Simulation summary

aqueous-phase scission of the Si-O linkage by F⁻ in the Si(CH₃)₂(OH)-OH cluster representing a low-κ organosilicate dielectric, associative attack at 1 molar etchant, with 3 more water molecules included explicitly | LC-ωPBE-D3(BJ)/SMD//B3LYP-D4 (remark: this method missed its lab check; the change with temperature is unreliable) | log10 of the Eyring rate per bond in s⁻¹ (80 °C, 1 mol/L of etchant) -4.5
aqueous oxidation of the Si-Si bond of Si(OSiH3)3-SiH3 (a cluster model of silicon under its native oxide) by H2O2, 3 additional explicit water molecules, 1 M etchant, single-step oxidation | r²SCAN-D4/SMD//B3LYP-D4 (remark: this method missed its lab check; the change with temperature is unreliable) | log10 of the Eyring rate per bond in s⁻¹ (80 °C, 1 mol/L of etchant) 2.4
the aqueous cleavage of the Si-O bond of Si(OSiH3)2(CH3)-OSiH3 (a cluster model of a low-k organosilicate) by HF with H3O⁺, 3 further explicit waters, etchant at 1 mol/L, its parts already together, direct path with no adduct | LC-ωPBE-D3(BJ)/SMD//B3LYP-D4 (remark: this method missed its lab check; the change with temperature is unreliable) | log10 of the Eyring rate per bond in s⁻¹ (80 °C, 1 mol/L of preassociated etchant) -1.7
Ge-H oxidation of GeH(GeH₃)(OH)-H (Ge cluster model) by CH3COOOH(aq), 3 additional explicit water molecules, 1 M etchant, single-step oxidation | ωB97M-V/C-PCM//B3LYP-D4 (remark: this method missed its lab check; the change with temperature is unreliable; B3LYP-D4 and ωB97M-V disagree, so the saddle may be misplaced; probably too high, as this functional overestimates saddles with a long O-O bond; ωB97M-V's barriers for Ge and SiGe are far above those from measured etch rates) | log10 of the Eyring rate per bond in s⁻¹ (80 °C, 1 mol/L of etchant) -7.9
Si–O bond cleavage in Si(OH)₂F-OSiH₃ (SiO₂ cluster model) by HF with H₃PO₄ in aqueous solution, with 3 extra water molecules treated explicitly, 1 mol L⁻¹ preassembled etchant, via an associative pathway | ωB97M-V/C-PCM//B3LYP-D4 (remark: this method missed its lab check; the change with temperature is unreliable) | log10 of the Eyring rate per bond in s⁻¹ (80 °C, 1 mol/L of preassociated etchant) 3.3 | log10 of the Eyring rate per bond in s⁻¹ (160 °C, 1 mol/L of preassociated etchant) 3.0
aqueous-phase Ge–H bond breaking by the HF₂⁻ ion in GeH(GeH₃)₂-H (a molecular model of germanium), reactants plus 6 explicit H2O, etchant conc. 1 M, direct non-adduct route | LC-ωPBE-D3(BJ)/SMD//B3LYP-D4 (remark: this method missed its lab check; the change with temperature is unreliable; ωB97M-V's barriers for Ge and SiGe are far above those from measured etch rates) | log10 of the Eyring rate per bond in s⁻¹ (80 °C, 1 mol/L of etchant) -8.7
rupture of the Si–O bond of Si(OSiH₃)(OH)₂-OSiH₃ (a molecular model of SiO₂) on water attack assisted by 1,2-diaminoethane in aqueous medium, associative attack at 1 molar etchant, with 3 more water molecules included explicitly | r²SCAN-D4/SMD//B3LYP-D4 (remark: this method missed its lab check; the change with temperature is unreliable) | log10 of the Eyring rate per bond in s⁻¹ (80 °C, 1 mol/L of etchant) 4.3
aqueous-phase H₃O⁺-mediated hydrolysis of the P–O linkage in phosphosilicate glass modeled as the PO(OH)₂-OPO(OH)₂ cluster, associative attack at 1 molar etchant, with 3 more water molecules included explicitly | PBE0-D3(BJ)/SMD//B3LYP-D4 (remark: this method missed its lab check; the change with temperature is unreliable; probably too high, as the hydronium must stay beside the bond) | log10 of the Eyring rate per bond in s⁻¹ (80 °C, 1 mol/L of etchant) -0.5 | log10 of the Eyring rate per bond in s⁻¹ (160 °C, 1 mol/L of etchant) 0.9
NH₄⁺-assisted W–O cleavage by aqueous HF₂⁻ in the WO₂(OH)-OWO₂OH model of WO₃, 3 additional explicit water molecules, 1 M preassociated etchant, incoming ligand binds to the metal first | LC-ωPBE-D3(BJ)/SMD//B3LYP-D4 (remark: this method missed its lab check; the change with temperature is unreliable; the metal has fewer neighbors than in many solids, so may react far more easily than its film; the metal may hold too few waters; ωB97M-V's barriers on metals are below measured ones; forms with a further bridge, which can be much lower, were left out) | log10 of the Eyring rate per bond in s⁻¹ (80 °C, 1 mol/L of preassociated etchant) 5.6
the aqueous cleavage of the Si-Si bond of Si(OH)F2-SiH3 (a cluster model of silicon) by HF2⁻, 3 further explicit waters, etchant at 1 mol/L, associative path | r²SCAN-D4/SMD//B3LYP-D4 (remark: this method missed its lab check; the change with temperature is unreliable) | log10 of the Eyring rate per bond in s⁻¹ (80 °C, 1 mol/L of etchant) 4.4
cleavage of the Mo–O bond by HCl in water for the MoO₂(OH)-OMoO₂OH cluster model of MoO₃, 3 additional explicit water molecules, 1 M preassociated etchant, incoming ligand binds to the metal first | LC-ωPBE-D3(BJ)/SMD//B3LYP-D4 (remark: this method missed its lab check; the change with temperature is unreliable; the metal has fewer neighbors than in many solids, so may react far more easily than its film; the metal may hold too few waters; ωB97M-V's barriers on metals are below measured ones; forms with a further bridge, which can be much lower, were left out) | log10 of the Eyring rate per bond in s⁻¹ (80 °C, 1 mol/L of preassociated etchant) -0.5
Br₂-induced oxidation in water of the In–As linkage in an InCl₂(H₂O)–AsH₂ cluster representing InAs, 3 additional explicit water molecules, 1 M etchant, single-step oxidation | PBE0-D3(BJ)/SMD//B3LYP-D4 (remark: this method missed its lab check; the change with temperature is unreliable; rough, as its top isn't a saddle; the metal has fewer neighbors than in many solids, so may react far more easily than its film; the metal may hold too few waters; ωB97M-V's barriers on metals are below measured ones) | log10 of the Eyring rate per bond in s⁻¹ (80 °C, 1 mol/L of etchant) 10.0